Simulation summary

crystal; space group; case; method; result
tetragonal TaMoIr2; I-4m2; lattice fixed to that of TaFeIr2; HSE06; "electronic DOS in a window of about ±0.2 eV centered on the Fermi energy 0.609 states/eV per atom; average band velocity magnitude at E_F 4.710 10⁵ m/s"
trigonal HfTi2SSe5; P3m1; -; LDA; electronic DOS in a window of about ±0.2 eV centered on the Fermi energy 0.243 states/eV per atom
tetragonal Rh8PdPt; P4/m; -; LDA; electronic DOS in a window of about ±0.2 eV centered on the Fermi energy 1.521 states/eV per atom
YTiGe; P4/nmm; on the lattice of YZrGe; r²SCAN; electronic DOS in a window of about ±0.2 eV centered on the Fermi energy 0.960 states/eV per atom
hexagonal BaGaSi; P-6m2; lattice fixed to that of BaCuSi; HSE06; "electronic DOS in a window of about ±0.2 eV centered on the Fermi energy 0.350 states/eV per atom; average band velocity magnitude at E_F 6.019 10⁵ m/s"
cubic ZrRuFeSn; F-43m; uniaxial strain ε = +2.4% along [110]; PBEsol; "electronic DOS in a window of about ±0.2 eV centered on the Fermi energy 0.175 states/eV per atom; average band velocity magnitude at E_F 2.017 10⁵ m/s; strain-induced change in total energy 7.157 meV per atom; tension-positive uniaxial stress 6.066 GPa"
MoP; Cmcm; -; optB88-vdW; "electronic DOS in a window of about ±0.2 eV centered on the Fermi energy 0.648 states/eV per atom; average band velocity magnitude at E_F 4.755 10⁵ m/s"
orthorhombic YNi4Sn; Cmmm; -; vdW-DF3-opt1; electronic DOS in a window of about ±0.2 eV centered on the Fermi energy 0.764 states/eV per atom
Ta2W2Re; I4mm; -; LDA; electronic DOS in a window of about ±0.2 eV centered on the Fermi energy 0.343 states/eV per atom
TiCu3; Pm-3m; on the lattice of TiPd3; HSE06; "electronic DOS in a window of about ±0.2 eV centered on the Fermi energy 0.780 states/eV per atom; spin polarization near the Fermi level 48.49 %; highest spin moment of any atom 1.488 μB"
hexagonal CaCu2Al; P6_3/mmc; lattice fixed to that of BaCu2Al; r²SCAN; electronic DOS in a window of about ±0.2 eV centered on the Fermi energy 0.440 states/eV per atom
V4WC4; I4/m; -; r²SCAN; electronic DOS in a window of about ±0.2 eV centered on the Fermi energy 0.480 states/eV per atom
tetragonal WPd2; I4/mmm; -; SCAN; "electronic DOS in a window of about ±0.2 eV centered on the Fermi energy 0.617 states/eV per atom; average band velocity magnitude at E_F 2.000 10⁵ m/s"
hexagonal Sc3NiAl3Si2; P-62m; -; PBEsol; "electronic DOS in a window of about ±0.2 eV centered on the Fermi energy 0.443 states/eV per atom; Hill-averaged shear modulus G_H 84.33 GPa; isotropic Young's modulus in the Voigt–Reuss–Hill (VRH) scheme 202.9 GPa; elastic constant C11 208.0 GPa; elastic constant C12 63.55 GPa; elastic constant C13 69.26 GPa"
hexagonal Sc3CoAl3Ge2; P-62m; -; SCAN+rVV10; electronic DOS in a window of about ±0.2 eV centered on the Fermi energy 0.284 states/eV per atom
tetragonal Ta3W2Ni; P4/mmm; -; r²SCAN; electronic DOS in a window of about ±0.2 eV centered on the Fermi energy 0.972 states/eV per atom